Calculated properties

At the AM05+U level, Sn substituting for S (site 1 of 2) in 4H-ZnS (space group P63mc) (1 in 16) (remark: doubtful: the moment doesn't fit the electron count, so bands are partly filled on this k-mesh) shows a total magnetization of the cell of 0.626 Bohr magnetons and a largest single-site spin moment (m$_{max}$) of 0.245 Bohr magnetons. According to HSE06 hybrid DFT, a N atom occupying a C lattice site (N$_\text{C}$) (next to 3 Cr and 3 Hf) in trigonal Hf$_{3}$CrAl$_{2}$C$_{2}$ (hafnium chromium aluminum carbide) (space group P3m1, no. 156) (1 in 8) has a total magnetization of the cell of 8.865 Bohr magnetons and a largest single-site spin moment (m$_{max}$) of 2.449 Bohr magnetons. According to MGGAC, Se substituting for Sb (13-fold site) in Ti2Fe3Sb2 (space group R3m) (1 in 8) (remark: doubtful: the moment doesn't fit the electron count, so bands are partly filled on this k-mesh) has a total magnetization of the cell of 15.59 Bohr magnetons and a largest single-site spin moment (m$_{max}$) of 2.570 Bohr magnetons. At the SOGGA11-X level, a Li atom occupying a Ni lattice site (Li$_\text{Ni}$) in cubic perovskite RbNiF$_{3}$ (1 in 6) shows a total magnetization of the cell of 1 Bohr magnetons and a largest single-site spin moment (m$_{max}$) of 1.803 Bohr magnetons. At the r2SCAN meta-GGA level, a Sb atom occupying a S lattice site (Sb$_\text{S}$) (next to 3 Ba and 3 Ca) in trigonal Ba$_{2}$CaS$_{3}$ (barium calcium sulfide) (space group P$\bar{3}$m1, no. 164) (1 in 12) shows a total magnetization of the cell of 0.997 Bohr magnetons and a largest single-site spin moment (m$_{max}$) of 0.293 Bohr magnetons. According to r2SCAN meta-GGA, a Zr atom occupying a Bi lattice site (Zr$_\text{Bi}$) in mullite-type Bi$_{2}$Al$_{4}$O$_{9}$ (1 in 4) has a total magnetization of the cell of 1 Bohr magnetons and a largest single-site spin moment (m$_{max}$) of 0.235 Bohr magnetons. According to BEEF-vdW, Ca substituting for Lu in scheelite-type LuVO4 (space group I41/a) (1 in 4) has a total magnetization of the cell of 0.999 Bohr magnetons and a largest single-site spin moment (m$_{max}$) of 0.097 Bohr magnetons. According to r2SCAN+D3(BJ), a Cu atom occupying a Cd lattice site (Cu$_\text{Cd}$) (site 2 of 3) in rhombohedral CdO (cadmium oxide) (space group R3m, no. 160) (1 in 21) has a total magnetization of the cell of 1.074 Bohr magnetons and a largest single-site spin moment (m$_{max}$) of 0.693 Bohr magnetons. According to HSE06 hybrid DFT, a neutral P vacancy in Y3PO3 (space group P-1) (28-atom cell) (remark: doubtful) has a total magnetization of the cell of 0.500 Bohr magnetons and a largest single-site spin moment (m$_{max}$) of 0.026 Bohr magnetons. According to r2SCAN+rVV10, a Se atom occupying a Cl lattice site (Se$_\text{Cl}$) (site 2 of 3) in triclinic MoSCl$_{3}$ (space group P$\bar{1}$, no. 2) (1 in 24) has a total magnetization of the cell of 7 Bohr magnetons and a largest single-site spin moment (m$_{max}$) of 0.776 Bohr magnetons. According to GGA-PBEsol, a Cr atom occupying a Mg lattice site (Cr$_\text{Mg}$) (site 1 of 2) in beta-MgMoO$_{4}$ (1 in 4) has a total magnetization of the cell of 4 Bohr magnetons and a largest single-site spin moment (m$_{max}$) of 2.833 Bohr magnetons. At the GGA-PBEsol level, a Nb atom occupying a Si lattice site (Nb$_\text{Si}$) in tetragonal SiS$_{2}$ (1 in 8) shows a total magnetization of the cell of 1 Bohr magnetons and a largest single-site spin moment (m$_{max}$) of 0.576 Bohr magnetons. At the DFT-LDA level, a neutral Ag-on-Ga antisite defect (Ag$_\text{Ga}$) in monoclinic AgGaSe$_{2}$O$_{8}$ (space group C2/m, no. 12) (48-atom cell) (remark: doubtful: the moment doesn't fit the electron count, so bands are partly filled on this k-mesh) shows a total magnetization of the cell of 1.831 Bohr magnetons and a largest single-site spin moment (m$_{max}$) of 0.505 Bohr magnetons. According to HSE06 hybrid DFT, a Sn atom occupying a Ti lattice site (Sn$_\text{Ti}$) in orthorhombic TiBr$_{2}$I (space group Cmcm, no. 63) (1 in 8) (remark: doubtful: the cells may be in different spin or electronic states, so their differences needn't come from the stated change) has a total magnetization of the cell of 3 Bohr magnetons and a largest single-site spin moment (m$_{max}$) of 0.925 Bohr magnetons. At the GGA-PBEsol level, a neutral O interstitial (O$_\text{i}$) in rhombohedral RaB$_{2}$PbO$_{6}$ (space group R$\bar{3}$, no. 148) (40-atom cell) shows a total magnetization of the cell of 2 Bohr magnetons and a largest single-site spin moment (m$_{max}$) of 0.685 Bohr magnetons. At the r2SCAN meta-GGA level, a Bi atom occupying a Mg lattice site (Bi$_\text{Mg}$) in B3 MgTe (1 in 16) shows a total magnetization of the cell of 1 Bohr magnetons and a largest single-site spin moment (m$_{max}$) of 0.368 Bohr magnetons. At the GGA-PBEsol level, a neutral Ca-site vacancy (V$_\text{Ca}$) in rhombohedral CaGeO$_{3}$ (space group R$\bar{3}$, no. 148) (40-atom cell) shows a total magnetization of the cell of 2 Bohr magnetons and a largest single-site spin moment (m$_{max}$) of 0.191 Bohr magnetons. At the r2SCAN meta-GGA level, the Si_P defect (site 1 of 2) in sodium yttrium diphosphate (NaYP2O7) (space group P21) (1 in 8) shows a total magnetization of the cell of 1 Bohr magnetons and a largest single-site spin moment (m$_{max}$) of 0.390 Bohr magnetons. According to r2SCAN+rVV10, a Ge atom occupying a P lattice site (Ge$_\text{P}$) in orthorhombic Zn$_{2}$MnPN$_{4}$ (space group Fmm2, no. 42) (1 in 4) (remark: doubtful) has a total magnetization of the cell of 0.434 Bohr magnetons and a largest single-site spin moment (m$_{max}$) of 3.488 Bohr magnetons. According to GGA-PBEsol, Bi substituting for Te (site 2 of 2) in TaTe2H (space group R3m) (1 in 32) (remark: doubtful: the moment doesn't fit the electron count, so bands are partly filled on this k-mesh) has a total magnetization of the cell of 0.500 Bohr magnetons and a largest single-site spin moment (m$_{max}$) of 0.148 Bohr magnetons. According to AM05, a Si atom occupying a B lattice site (Si$_\text{B}$) in rhombohedral Ba$_{2}$MgB$_{2}$O$_{6}$ (space group R$\bar{3}$m, no. 166) (12.5% Si) has a total magnetization of the cell of 1 Bohr magnetons and a largest single-site spin moment (m$_{max}$) of 0.064 Bohr magnetons. At the r2SCAN+D3(BJ) level, a Be atom occupying a Ga lattice site (Be$_\text{Ga}$) in β-GaSe (space group P6$_{3}$/mmc, no. 194) (6.25% Be) (remark: doubtful) shows a total magnetization of the cell of 0.222 Bohr magnetons and a largest single-site spin moment (m$_{max}$) of 0.021 Bohr magnetons. At the Hartree-Fock level, an As atom occupying a Cu lattice site (As$_\text{Cu}$) in delafossite ScCuO$_{2}$ (space group R$\bar{3}$m, no. 166) (1 in 7) shows a total magnetization of the cell of 2 Bohr magnetons. According to vdW-DF2, a S atom occupying a Si lattice site (S$_\text{Si}$) (site 2 of 2) in beta-FeSi$_{2}$ (1 in 16) (remark: doubtful: the moment doesn't fit the electron count, so bands are partly filled on this k-mesh) has a total magnetization of the cell of 1.863 Bohr magnetons and a largest single-site spin moment (m$_{max}$) of 0.438 Bohr magnetons.